{"formula": "ordered Hf0.5Zr0.5CuGa", "sg": "P-6m2", "case": "P-6m2-type order, 50% pairs of dissimilar atoms", "xc": "rev-vdW-DF2", "density of states within about 0.4 eV of the Fermi energy [states/eV per atom]": 0.658}
{"formula": "cesium sodium zinc fluoride Cs2NaZnF6", "sg": "Fm-3m", "case": "-0.5% equibiaxial strain in (111)", "xc": "r²SCAN", "volume [Å³ per atom]": 16}
{"formula": "Mo6Al7", "sg": "R-3m", "case": "-1% uniaxial strain along [0001]", "xc": "GGA-PBEsol", "calculated E_g [eV]": 0.0}
{"formula": "Cd2Zn3Se5", "sg": "I-4m2", "case": "+2.4% biaxial strain in the (001) plane", "xc": "DFT-LDA", "calculated E_g [eV]": 0.7}
{"formula": "Nb-Pt compound Nb7Pt", "sg": "I4/mmm", "xc": "MACE-MPA-0 (machine-learned potential)", "volume [Å³ per atom]": 18}
{"formula": "ordered Mg0.2Zn0.8S0.6Se0.4", "sg": "Imm2", "xc": "GGA-PBEsol", "formation energy per atom [eV per atom]": -0.9}
{"formula": "K6H4ClF", "sg": "C2/m", "xc": "GGA-PBEsol", "electron effective mass [m_e]": 0.54}
{"formula": "Ca3Al3Sn2VO14", "sg": "P321", "xc": "MACE-MPA-0 (machine-learned potential)", "softest optical mode frequency at q = 0 (negative if unstable) [cm^-1]": -76.49}
{"formula": "HfZrVS6", "sg": "P3m1", "xc": "rev-vdW-DF2", "maximum local spin moment [μB]": 1.125}
{"formula": "GeC", "sg": "P-4m2", "xc": "r²SCAN", "calculated E_g [eV]": 0.0}
{"formula": "Ga2Al2NAs3", "sg": "P-4m2", "case": "+2.25% equibiaxial strain in (001)", "xc": "GAM", "calculated E_g [eV]": 0.7}
{"formula": "Ti-Ta-Nb-Co compound TiTaNbCo", "sg": "F-43m", "xc": "MACE-MPA-0 (machine-learned potential)", "polycrystalline longitudinal elastic wave velocity v_l [km/s]": 5.253, "transverse sound velocity v_t of the polycrystalline aggregate [km/s]": 2.422, "θ_D from elastic constants [K]": 324.9}
{"formula": "Mn-Co-Sn-Pb compound Mn4Co8SnPb3", "sg": "Pm-3m", "case": "-0.8% [001] uniaxial strain", "xc": "GGA-PBEsol", "D_calc [g/cm^3]": 11.14, "average nearest-neighbor distance [Å]": 2.569, "shortest Co–neighbor distance in the first coordination shell [Å]": 2.550, "largest Co–ligand distance in the first coordination shell [Å]": 3.043, "average transverse strain [%]": 0.305}
{"formula": "Pb4SnSe2Te3", "sg": "R3m", "case": "P = 2 GPa", "xc": "r²SCAN", "calculated E_g [eV]": 0.5}
{"formula": "V-Ni compound V2Ni3", "sg": "Cmcm", "xc": "WC", "magnetic moment [μ_B/atom]": 0.2}
{"formula": "lanthanum gold aluminum germanide La2Au3Al4Ge", "sg": "P-4m2", "case": "-3% [100] uniaxial strain", "xc": "r²SCAN", "volume [Å³ per atom]": 20}